Computed values

single-layer SnS-type SiGeTe2 with upper Si/Te and lower Ge/Te atoms, zero polar displacement, variable-cell relaxed by LDA (remark: not checked against measurements; the gap closes, so it's sensitive to the k-mesh) → energy referenced to the polar state 21.21 meV per 4-atom cell
reaction SiHCl3* → SiCl3* + H* on Ni-terminated δ-Ni2Si(100) (axes b < a < c) precovered with 13.4 Si per nm², supercell area of 1.05 nm² by harmonic transition-state theory on optB88-vdW//rev-vdW-DF2 (remark: the same calculation in rev-vdW-DF2 missed its lab check on clean surfaces' barriers; the surface itself rearranges) → log10(kf/s⁻¹) at 200 °C 5.8, log10(kf/s⁻¹) at 300 °C 6.9, log10(kf/s⁻¹) at 400 °C 7.6, log10 kb (s⁻¹ per site, unit coverages) at 300 °C -2.9, log10 γ at 300 °C, γ = reaction probability per gas-surface collision -4.3
4H-SiC(000-1) with one H per top C atom, after an uptake of 1.0 HF nm⁻², 0.98 nm² supercell by r²SCAN+rVV10 (remark: a rebuilt layer, which a real surface needn't reach; from a provisional projection; on the hexagonally stacked one of this polytype's two terraces) → F-Si ICOHP (avg.), added F attached to 1 Si -8.29 eV, average F–Si ICOBI of added F atoms coordinated to 1 Si 0.62
amorphous La2Si2O7 network, reaction La-O + NH3 → La-NH2 + H-O of one molecule with one La-O bond, for a single typical 2.43 Å bond, target La 8-fold coordinated by O, leaving O attached to 1 Si and 2 La at 108° and 157° to the bond by r²SCAN on r²SCAN+rVV10 geometries (remark: barely checked against measurements; a learned potential made the glass; other bonds change too; probably about 0.2 eV too low, to judge by coupled cluster on molecules; the search is unsure in glasses with a metal; includes a lasting rearrangement of the glass; a higher saddle may lie on the way) → transition-state energy relative to the gas-phase molecule and pristine glass 1.60 eV
amorphous Al2SiO5 network, reaction Si-O + H2 → Si-H + H-O of one molecule with one Si-O bond, one representative site: d(Si–O) = 1.62 Å, attacked Si neighbors 5 O, leaving O neighbors 1 Si + 2 Al, ∠Si–O–X = 93°, 132° from this bond by PBE0-D3(BJ) on r²SCAN+rVV10 geometries (remark: a learned potential made the glass) → calculated band gap Eg at Γ of the pristine host (no molecule present) 6.62 eV, calculated Γ-point band gap of the supercell in the pre-reaction complex 6.69 eV
product complex (PC) for the ligand exchange SiHCl3(g) + In(CH3)3(g) → SiHCl2CH3(g) + In(CH3)2Cl(g), spin singlet by PBE0-D3(BJ)//ωB97X-D3(BJ) (remark: not checked against measurements) → ΔH_298 with respect to the isolated reactants -119.2 kJ/mol
(0001) face of beta-Si3N4 carrying 6.0 NH2 sites and 6.0 NH sites per nm², loss peak (mostly the N-H stretch of weakly hydrogen-bonded NH bonded to two Si) in the infrared difference spectrum (after less before, reacting groups only, field normal to the surface, 20 cm-1 line width) of the step N-HfCl3* + N2H4 → N-HfCl2(NHNH2)* + HCl (earlier: HfCl4 binds at N-H and loses Cl as HCl), 1.5 nm² surface cell by r²SCAN+rVV10 (remark: not checked against measurements; the product may have lower forms) → lost infrared intensity, normalised to one cell and quoted for a single line of matching height 17 km/mol
BN (F-43m, cubic), substitutional vanadium on the boron site, charge +1, spin 1/2, about D2d symmetry, nucleus: V with 4 N at 1.79 Å, part of the defect and with the most spin by HSE06 → local spin population from Voronoi analysis 0.943 electrons, Ns↑ − Ns↓ in the atom's PAW sphere 0.008 electrons, p-projected spin magnetization within the atom's PAW sphere 0.001 electrons, integrated d spin density inside the atomic PAW sphere 0.952 electrons
O_i near the a-Al2O3/a-InGa3Zn2O8 interface, within amorphous InGa3Zn2O8, 6.9 Å off interface 2, attached to 2 O in charge state q = +2, to 1 Ga and 2 In in charge state q = -2, electron chemical potential at the VBM of a-InGa3Zn2O8, O2 molecules as reference by HSE06 (remark: one site in one model; not checked against measurements) → formation energy of the +2 charge state -1.52 eV, formation energy of the +1 charge state -0.32 eV, formation energy of the 0 charge state 1.24 eV
rearrangement cyclo[C(CF3)CHC(CF3)OSiO]* → SiOC(CF3)(CHC(CF3)(O))* on Cu (111) by r²SCAN+rVV10//rev-vdW-DF2 (remark: not checked against measurements) → reaction energy for separately adsorbed reactants and products 0.73 eV
otherwise H-covered Si(001)-2×1, band of the antisymmetric Ge-H stretch of GeH2 bonded to Ge and Si (one mode per cell) at the reacting site after the step Ge2H6(g) → Ge2H5* + H* (at the two atoms of one dimer (bare Si and bare Si)), 2.4 nm² cell by PBEsol (remark: the product may have lower forms) → average interatomic distance in the bonds that stretch 1.540 Å
baddeleyite-type HfO2, tin–tantalum complex (Sn_Hf–Ta_Hf), spin state with total moment 0 μB for defect charge +1 and 1 μB for defect charge 0, metastable form of the defect at charge 0 by r²SCAN (remark: one charge is never the lowest (negative U); the host also self-traps holes; such values missed their lab check) → PL band width W(0 K) for hole capture by the 0 state 0.60 eV
Ti_W defect in freestanding single-layer 2H-WSe2 at −2% biaxial strain by r²SCAN+rVV10 + SOC (remark: such values missed their lab check) → acceptor level (0/-1) above Ev 0.47 eV, acceptor level (0/-1) below Ec 0.95 eV, (0/-1) charge transition level relative to the vacuum level -4.55 eV, double acceptor level (-1/-2) above Ev 1.30 eV, double acceptor level (-1/-2) below Ec 0.12 eV, (-1/-2) charge transition level relative to the vacuum level -3.73 eV
F diffusion along the coherent interface of Ir(111) with Ru(0001), heterointerface cell of 1:1 surface cells at 0°, Ru lattice strained to fit by 0.5% and 0.5% by r²SCAN (remark: this method missed its lab check; an idealized interface) → F_Ir–V_Ir pair migration barrier along [-101] 2.47 eV, F_Ir–V_Ir pair migration barrier along [1-21] 2.47 eV, interstitial F migration energy along [-101] 1.13 eV, interstitial F migration energy along [1-21] 1.13 eV
monoclinic Ga2O3, beryllium–lithium complex (Be_Ga–Li_i), energetically preferred configuration in each charge state by HSE06 (remark: the supercell may bias an open shell's anisotropy; not checked against measurements) → lowest principal value of the elastic dipole tensor for q = +1, EF = E_VBM (positive = expansive) -7.4 eV, middle of the three eigenvalues of the elastic dipole P, charge state q = +1, Fermi level pinned at the VBM, P > 0 for expansion 2.5 eV, highest principal component of the elastic dipole tensor, P_max (charge state +1, Fermi level at the valence band maximum, positive for expansion of the host) 8.1 eV
InAs (F-43m, cubic), [211] tensile deformation with full transverse and shear relaxation by r²SCAN → d(In–As) of the most stretched bond at tensile strain ε = 12.5% 2.820 Å, d(In–As) of the most stretched bond at tensile strain ε = 15% 2.874 Å, d(In–As) of the most stretched bond at tensile strain ε = 17.5% 2.936 Å, d(In–As) of the most stretched bond at tensile strain ε = 20% 3.017 Å, d(In–As) of the most stretched bond at tensile strain ε = 21.2% 3.058 Å, d(In–As) of the most stretched bond at tensile strain ε = 22.5% 3.130 Å
Si2CN4 (Aea2), Ba on Si's site by HSE06 (remark: this charge state isn't settled) → nearest-neighbour Ba–N distance, charge state -1 2.52 Å, Ba off-site displacement, q = -1 1.54 Å, nearest-neighbour Ba–N distance, charge state -2 2.51 Å, Ba off-site displacement, q = -2 1.32 Å
decomposition of (CH3)2NNH2* to CH3N(CH2)NH2* + H* over Ir(111) in the presence of coadsorbed cyclopentadienyl (Cp) at 1.9 nm⁻², supercell area of 1.61 nm² by rev-vdW-DF2 (remark: the layer has a lower arrangement that the search missed) → r(C···H) of the scissile bond in the transition structure 1.50 Å, modulus of the imaginary harmonic frequency of the transition structure on a rigid slab 824 cm^-1, net charge on the adsorbate at the saddle point (Bader partitioning) 0.23 e, ZPE(TS) − ZPE(reactant state) -0.15 eV
GaN(0001) with three F for every four top Ga atoms, ligand transfer F* + Hhfac → hfac* + HF, which hands hfac to a top Ga atom (originally bonded to 3 N and 3 F), 1.40 nm² supercell by HSE06-D3(BJ)//r²SCAN+rVV10 (remark: r2SCAN+rVV10 missed its lab check on barriers; a higher saddle may lie on the way; other bonds change too; the polar slab has an unscreened field) → activation energy from the adsorbed state 0.31 eV, reverse reaction barrier with the products still adsorbed 0.93 eV, overall barrier height with desorption, max(Ej − Ei) for state j after state i 1.34 eV
a 6-atom Cu cluster on α-cristobalite SiO2(101) with 2.4 OSiMe3 and 2.4 OH per nm², lowest form found, unreacted with the surface by HSE06+D3(BJ)//r²SCAN+rVV10 (remark: the same calculation in r2SCAN+rVV10 missed its lab check; may include a change of the surface itself; an atom lies within the surface; rests on an intact structure that is metastable against reacting with the surface) → E_frag (4 + 2 atoms, fragments adsorbed) 1.56 eV
regular Si atom (as a self-trapping site) near the interface of SiO2 on Si3N4, d = 2.4 Å from interface 1 into a-Si3N4, local coordination 4 × N by HSE06 (remark: one site in one model; this method missed its lab check) → trap energy ET − EV for the 0/-1 transition, with respect to the a-Si3N4 valence band 3.37 eV, (0/-1) charge transition level below the CBM of amorphous Si3N4 1.08 eV, trap energy ET − EV for the 0/-1 transition, with respect to the a-SiO2 valence band 5.79 eV, (0/-1) charge transition level below the CBM of amorphous SiO2 1.69 eV
amorphous multicomponent oxide with In, Ga and Zn cations in a mole ratio of 1:3:6, In atom (neighbours O at 2.08, 2.21, 2.23, 2.24, 2.25 and 2.25 Å; nearest metal Zn at 3.08 Å; 5.99 Å from the defect) at an O vacancy holding one H (charge 0; as H on metal; the missing O was bonded to 1 In, 1 Ga and 2 Zn; nearest metals Ga at 1.9 Å, Zn at 2.0 Å, Zn at 2.3 Å, In at 2.8 Å and Ga at 3.6 Å) by HSE06 on r²SCAN geometries (remark: a learned potential made the glass; it may ionize in a larger cell; this form is never the stable one in HSE06) → Ns↑ − Ns↓ in the atom's PAW sphere 0.002 electrons, p-projected spin density integrated over the atomic PAW sphere 0.000 electrons, d contribution to the atomic spin moment inside the PAW sphere 0.000 electrons
surface decomposition of SiHF2* to SiF2* + H* on the Si termination of Mo5Si3(110) by harmonic transition-state theory on r²SCAN+rVV10//rev-vdW-DF2 (remark: the same calculation in rev-vdW-DF2 missed its lab check on barriers) → log10(kf/s⁻¹) at 200 °C 4.7, log10(kf/s⁻¹) at 300 °C 6.2, log10(kf/s⁻¹) at 400 °C 7.3, log10 kb (s⁻¹ per site, unit coverages) at 300 °C 5.5
Os (P6_3/mmc, hexagonal), unsupported 0.65-nm-thick nanosheet with (0001) faces, made, 3 layers of atoms, upper face decorated with ordered fluorine adatoms at an areal density of 7.7 nm⁻² by RPBE on rescaled r²SCAN geometries (remark: this method missed its lab check on elements' work functions) → average work function of the top and bottom surfaces 6.01 eV